Calculated properties

HSE predicts that regular Si–Si pair bond in the near-interface region of SiO$_{2}$ on Si(001) (0.2 Å into the amorphous SiO2 from interface 2, total charge 0, reaction: Si-Si + HCl → Si-Cl + H-Si) (remark: one path at one site in one model; an end point may not be fully relaxed; more than one step, with one saddle converged; not checked against measurements) has an E$_{a}$,fwd of 2.70 eV.